Q: What does r²SCAN ΔSCF give for the metal atom (of those within 4 Å) whose 1s level changes most at an O vacancy (charge +2) in amorphous In-Ga-Zn-O (In:Ga:Zn = 1:1:4) (remark: not checked against measurements; a learned potential made the glass; without the cell's charged background, about 0.2 eV higher per unit of positive charge; some sites include a lasting rearrangement of the glass)?
A: The ΔEB(In 3d) relative to the In average in the defect-free film (mean of 6 sites where the atom is In) is 0.43 eV, the min. ΔBE(In 3d) (6 In sites, vs. mean In BE of the defect-free film) is 0.23 eV, the In 3d BE shift vs. the defect-free film's In mean (highest of 6 sites occupied by In) is 0.60 eV, the ΔEB(Zn 2p) relative to the Zn average in the defect-free film (mean of 17 sites where the atom is Zn) is 0.71 eV, the min. ΔBE(Zn 2p) (17 Zn sites, vs. mean Zn BE of the defect-free film) is -0.13 eV and the Zn 2p BE shift vs. the defect-free film's Zn mean (highest of 17 sites occupied by Zn) is 1.13 eV.

Q: What does LAK ΔSCF on r²SCAN geometries give for an In atom (neighbours O at 2.08, 2.08, 2.13, 2.19 and 2.23 Å; nearest metal Ga at 3.00 Å; 2.73 Å from the defect) at interstitial H (charge +1; as a hydroxyl; nearest metals Ga at 2.3 Å, Ga at 2.5 Å, In at 2.7 Å, In at 2.8 Å and Ga at 3.3 Å) in amorphous oxide of In and Ga in the atomic ratio 1:1 (remark: not checked against measurements; a learned potential made the glass; includes a lasting rearrangement of the glass; without the cell's charged background, about 0.2 eV higher per unit of positive charge)?
A: The core-electron binding energy shift ΔCEBE of In 3d from the In mean in the defect-free film is 0.42 eV.

Task: estimate the r²SCAN ΔSCF result for an In atom (neighbours O at 2.24, 2.24, 2.26, 2.28, 2.31 and 2.36 Å; H at 1.91 Å; nearest metal Ga at 3.33 Å; 1.91 Å from the defect) at an O vacancy holding one H (charge +1; as H on metal; the missing O was bonded to 4 In; nearest metals In at 2.0 Å, In at 2.3 Å, In at 2.4 Å, In at 2.5 Å and In at 3.3 Å) in amorphous In-Ga oxide (In:Ga = 2:1) (remark: not checked against measurements; a learned potential made the glass; includes a lasting rearrangement of the glass; without the cell's charged background, about 0.2 eV higher per unit of positive charge).
Answer: core-electron binding energy shift ΔCEBE of In 3d from the In mean in the defect-free film 0.32 eV

Q: What does LAK ΔSCF on r²SCAN geometries give for an In atom (with a share of the trapped electrons; neighbours O at 2.14, 2.15, 2.15 and 2.21 Å; nearest metal In at 2.73 Å; 2.3 Å from the defect) at an O vacancy holding one H (charge -1; as H on metal; the missing O was bonded to 3 In; nearest metals In at 1.7 Å, In at 2.3 Å, In at 2.5 Å, In at 3.0 Å and In at 3.0 Å) in amorphous oxide of In and Zn in the atomic ratio 2:1 (remark: not checked against measurements; a learned potential made the glass; the structure isn't a minimum in HSE06; it may ionize in a larger cell; metals trap two of the electrons, and in HSE06 such forms are almost never as stable as charge +1; without the cell's charged background, about 0.2 eV higher per unit of positive charge)?
A: The core-electron binding energy shift ΔCEBE of In 3d from the In mean in the defect-free film is -0.31 eV.

Q: What does r²SCAN ΔSCF give for an In atom (with a share of the trapped electrons; neighbours O at 2.09, 2.10, 2.22 and 2.26 Å; nearest metal Ga at 2.68 Å; 2.65 Å from the defect) at interstitial H (charge -1; as a hydroxyl; nearest metals Ga at 2.4 Å, Zn at 2.4 Å, In at 2.7 Å, Ga at 3.0 Å and Ga at 3.0 Å) in amorphous In-Ga-Zn-O (In:Ga:Zn = 1:3:2) (remark: not checked against measurements; a learned potential made the glass; metals trap two of the electrons, and in HSE06 such forms are almost never as stable as charge +1; without the cell's charged background, about 0.2 eV higher per unit of positive charge)?
A: The core-electron binding energy shift ΔCEBE of In 3d from the In mean in the defect-free film is -0.54 eV.

Q: What does LAK ΔSCF on r²SCAN geometries give for an In atom (with a share of the trapped electrons; neighbours O at 2.14, 2.15, 2.19 and 2.43 Å; nearest metal Zn at 2.61 Å; 1.64 Å from the defect) at an O vacancy (charge 0; the missing O was bonded to 1 In and 3 Zn; nearest metals Zn at 1.6 Å, In at 1.6 Å, Zn at 2.2 Å, Zn at 2.8 Å and In at 3.3 Å) in amorphous oxide of In and Zn in the atomic ratio 1:2 (remark: not checked against measurements; a learned potential made the glass; it may ionize in a larger cell)?
A: The core-electron binding energy shift ΔCEBE of In 3d from the In mean in the defect-free film is -0.44 eV.

Q: What does HSE06 ΔSCF on r²SCAN geometries give for an In atom (neighbours O at 2.03, 2.08, 2.09 and 2.10 Å; nearest metal In at 3.13 Å; 2.41 Å from the defect) at an O vacancy (charge +2; the missing O was bonded to 4 In; nearest metals In at 2.2 Å, In at 2.4 Å, In at 2.5 Å, In at 2.7 Å and In at 3.6 Å) in amorphous In-Ga-Zn-O (In:Ga:Zn = 4:1:1) (remark: not checked against measurements; a learned potential made the glass; without the cell's charged background, about 0.2 eV higher per unit of positive charge)?
A: The core-electron binding energy shift ΔCEBE of In 3d from the In mean in the defect-free film is 0.84 eV.

Q: What does r²SCAN ΔSCF give for an In atom (with a share of the trapped electrons; neighbours O at 2.05, 2.21, 2.36 and 2.43 Å; nearest metal Ga at 2.70 Å; 1.79 Å from the defect) at an O vacancy holding one H (charge -1; as H on metal; the missing O was bonded to 3 In and 1 Ga; nearest metals In at 1.8 Å, Ga at 1.9 Å, In at 2.4 Å, In at 2.8 Å and In at 3.4 Å) in amorphous In-Ga-Zn-O (In:Ga:Zn = 10:1:1) (remark: not checked against measurements; a learned potential made the glass; it may ionize in a larger cell; metals trap two of the electrons, and in HSE06 such forms are almost never as stable as charge +1; without the cell's charged background, about 0.2 eV higher per unit of positive charge)?
A: The core-electron binding energy shift ΔCEBE of In 3d from the In mean in the defect-free film is -0.35 eV.